Computed values

2H-AlN, nearest-neighbor Ca_Al–H_i pair, charge state -1, total spin 1/2, point group approx. Cs by PBEsol on HSE06 geometries (remark: this charge is never the stable one) -> combined contribution of all aluminum atoms to the net spin magnetisation 0.09 electrons, combined contribution of all calcium atoms to the net spin magnetisation 0.00 electrons, combined contribution of all hydrogen atoms to the net spin magnetisation 0.45 electrons, combined contribution of all nitrogen atoms to the net spin magnetisation 0.45 electrons
alpha-Al2O3 in R-3c, nearest-neighbor N_O–Zn_Al pair, q = -1, S = 1/2, approximately C1 symmetry by HSE06 -> combined contribution of all aluminum atoms to the net spin magnetisation 0.01 electrons, combined contribution of all nitrogen atoms to the net spin magnetisation 0.80 electrons, combined contribution of all oxygen atoms to the net spin magnetisation 0.15 electrons, combined contribution of all zinc atoms to the net spin magnetisation 0.04 electrons